When WGeSi (Fmm2) is calculated with MGGAC, the density of states within about 0.4 eV of the Fermi level is 0.149 states/eV per atom.
We ran PBEsol on SrRhGa6 (#123) and found that its density of states within about 0.4 eV of the Fermi level is 0.337 states/eV per atom.
We ran LDA on N on the O site (site 1 of 4) in Ba2Ta5O9 (#123) (1 in 18) and found that its density of states within about 0.4 eV of the Fermi level is 0.182 states/eV per atom.
When Al2AsSb (#12) is calculated with PBEsol, the density of states within about 0.4 eV of the Fermi level is 0.376 states/eV per atom.
We ran HSE06 on LaRhGa4Si2 (#123) and found that its density of states within about 0.4 eV of the Fermi level is 0.283 states/eV per atom, its shear modulus (Hill average) is 39.50 GPa, its Young's modulus (Hill average) is 104.8 GPa, its elastic constant C11 is 148.8 GPa, its elastic constant C12 is 70.55 GPa and its elastic constant C13 is 79.55 GPa.
We ran rev-vdW-DF2 on Nb6RuAu (#200) and found that its density of states within about 0.4 eV of the Fermi level is 0.847 states/eV per atom.
When a neutral In-on-Ni antisite defect (next to 8 In and 3 Ni) in Ni5AgIn9 (#157) (30-atom cell) is calculated with LDA, the density of states within about 0.4 eV of the Fermi level is 0.301 states/eV per atom.
When Bi on the Te site in Hf3S3Se2Te (#156) (1 in 4) is calculated with rVV10, the density of states within about 0.4 eV of the Fermi level is 0.237 states/eV per atom.
When a neutral vacant Lu site (4-fold site) in Lu5Ga3O (#69) (36-atom cell) is calculated with HSE06, the density of states within about 0.4 eV of the Fermi level is 0.364 states/eV per atom.
When ZrSc2Sn (#123) is calculated with r2SCAN, the density of states within about 0.4 eV of the Fermi level is 1.274 states/eV per atom, the shear modulus (Hill average) is 38.36 GPa, the Young's modulus (Hill average) is 99.24 GPa, the energy of mixing from Sc3Sn and Zr3Sn in the Pm-3m structure is 10.52 meV/atom, the Poisson's ratio (Hill average) is 0.293 and the longitudinal speed of sound in a polycrystal is 4.871 km/s.
When Y8Nb4Ir16GaSi11 (#44) is calculated with r²SCAN+D3(BJ)-ATM, the density of states within about 0.4 eV of the Fermi level is 0.544 states/eV per atom.
When Au on the Pt site (site 1 of 2) in Ti6Pt7Al16 (#225) (1 in 7) is calculated with PBEsol, the density of states within about 0.4 eV of the Fermi level is 0.353 states/eV per atom.
We ran HSE06 on Fe substituting for As in Ag3AsO4 (P-43n) (1 in 4) and found that its density of states within about 0.4 eV of the Fermi level is 0.118 states/eV per atom, its spin polarisation near the Fermi level is 99.25 %, its net spin moment of the cell is 3 μB and its largest spin moment on one atom is 2.990 μB.
When a neutral Ag interstitial in Ba2Pd3AgSb4 (P-4m2) (30-atom cell) is calculated with OFR2, the density of states within about 0.4 eV of the Fermi level is 0.419 states/eV per atom.
When a neutral vacant Ta site in Ta2NbWRu2 (#65) (24-atom cell) is calculated with rMS-RPBEl, the density of states within about 0.4 eV of the Fermi level is 0.463 states/eV per atom.
We ran BEEF-vdW on a neutral Au vacancy in Mg4RhAu2Ag (R-3m) (32-atom cell) and found that its density of states within about 0.4 eV of the Fermi level is 0.348 states/eV per atom.
When Ru substituting for Cu in SrCuO2 (Cmcm) (1 in 8) is calculated with r2SCAN, the density of states within about 0.4 eV of the Fermi level is 0.196 states/eV per atom.
When a neutral Co-on-Cu antisite defect in Ru2CoCu (#187) (36-atom cell) is calculated with PBEsol, the density of states within about 0.4 eV of the Fermi level is 1.142 states/eV per atom, the spin polarisation near the Fermi level is 9.80 % and the largest spin moment on one atom is 1.171 μB.
When 1T-NbS2 (P-3m1) is calculated with PBEsol, the density of states within about 0.4 eV of the Fermi level is 0.531 states/eV per atom.
When Be substituting for Ni in L12 Ni3Sn (Pm-3m) (1 in 24) is calculated with HSE06, the density of states within about 0.4 eV of the Fermi level is 0.270 states/eV per atom.
We ran v2-sregTM on Ta on the U site in USiS (#129) (1 in 8) and found that its density of states within about 0.4 eV of the Fermi level is 1.042 states/eV per atom, its spin polarisation near the Fermi level is 57.80 %, its net spin moment of the cell is 13.43 μB and its largest spin moment on one atom is 2.049 μB.
We ran SCAN on Ti3Bi (#223) and found that its density of states within about 0.4 eV of the Fermi level is 1.423 states/eV per atom.
We ran MVS on TiNiCuZn (F-43m) and found that its density of states within about 0.4 eV of the Fermi level is 0.693 states/eV per atom.
When Ga on the Ni site (site 6 of 6) in FeCoNi3 (#156) (16.7% Ga) is calculated with HSE06 (remark: doubtful: the cell isn't fully relaxed), the density of states within about 0.4 eV of the Fermi level is 0.464 states/eV per atom, the spin polarisation near the Fermi level is -50.67 %, the net spin moment of the cell is 14.38 μB and the largest spin moment on one atom is 3.342 μB.
We ran AM05 on a neutral Si-on-Ir antisite defect in IrRhZnSi (#216) (64-atom cell) and found that its density of states within about 0.4 eV of the Fermi level is 0.447 states/eV per atom.
We ran r2SCAN on K substituting for Sr in Sr2ScPd7P3 (I-4m2) (1 in 4) and found that its density of states within about 0.4 eV of the Fermi level is 0.418 states/eV per atom.
When Nb on the Ti site in TiPdGe (#157) (1 in 9) is calculated with PBEsol, the density of states within about 0.4 eV of the Fermi level is 0.613 states/eV per atom.
We ran rVV10 on a neutral vacant Se site (site 4 of 5) in TaSn4Se10 (#164) (45-atom cell) (remark: doubtful: the cells may differ in a second way, such as a distortion that only some of them made, so their differences needn't come from the stated change) and found that its density of states within about 0.4 eV of the Fermi level is 0.224 states/eV per atom.
We ran r²SCAN+SOC on Pd8Ga2Ge (#71) and found that its density of states within about 0.4 eV of the Fermi level is 0.404 states/eV per atom.
When a neutral Y-on-Ca antisite defect in CaY2Al9 (#166) (48-atom cell) is calculated with PBEsol, the density of states within about 0.4 eV of the Fermi level is 0.472 states/eV per atom.
When a neutral vacant La site in La3Pd2Ag (#167) (24-atom cell) is calculated with r²SCAN+D3(BJ)-ATM, the density of states within about 0.4 eV of the Fermi level is 0.835 states/eV per atom.
We ran optB88-vdW on Mn substituting for Co in L10 CoPt (P4/mmm) (25% Mn) and found that its density of states within about 0.4 eV of the Fermi level is 1.157 states/eV per atom, its spin polarisation near the Fermi level is -35.22 %, its net spin moment of the cell is 10.25 μB and its largest spin moment on one atom is 3.390 μB.